a-Ti0.50Si0.50/Si (wide contact sample 5, dopant: As_Si, plane 4, site 1, NN: 4 Si) by r2SCAN (VASP, unrelaxed, k points: 3) -> dopant segregation energy referenced to the bulk -0.467 eV, change in electron Schottky barrier height -0.487 eV